Simulation summary

* orthorhombic CdCsErTe3 in Cmcm, at 300 K: r²SCAN+rVV10 frequency below which heat is carried in 100 nm grains (50%) 34 cm-1, frequency below which heat is carried in 100 nm grains (90%) 87 cm-1
* orthorhombic MoO4P in Cmcm, at 300 K: r²SCAN+U frequency below which heat is carried in 100 nm grains (50%) 114 cm-1, frequency below which heat is carried in 100 nm grains (90%) 234 cm-1
* PdSiS3 in C2/m, at 300 K: r²SCAN+rVV10 frequency below which heat is carried in 100 nm grains (50%) 93 cm-1, frequency below which heat is carried in 100 nm grains (90%) 196 cm-1
* CuAlSeS in I212121, at 600 K: DFT (r2SCAN) frequency below which heat is carried in 100 nm grains (50%) 44 cm-1, frequency below which heat is carried in 100 nm grains (90%) 117 cm-1
* cubic rubidium hexafluoronickelate(IV) in Fm-3m, at 300 K: r²SCAN+U frequency below which heat is carried in 100 nm grains (50%) 47 cm-1, frequency below which heat is carried in 100 nm grains (90%) 85 cm-1
* tetragonal ordered ZnGe0.5Si0.5N2 in I-4, at 600 K: DFT (r2SCAN) frequency below which heat is carried in 100 nm grains (50%) 105 cm-1, frequency below which heat is carried in 100 nm grains (90%) 178 cm-1
* tetragonal Ag2BaO4 in I41/a, at 300 K: DFT (r2SCAN) frequency below which heat is carried in 100 nm grains (50%) 64 cm-1, frequency below which heat is carried in 100 nm grains (90%) 143 cm-1
* monoclinic AsCuO4 in C2/m, at 300 K: r²SCAN+rVV10 frequency below which heat is carried in 100 nm grains (50%) 154 cm-1, frequency below which heat is carried in 100 nm grains (90%) 334 cm-1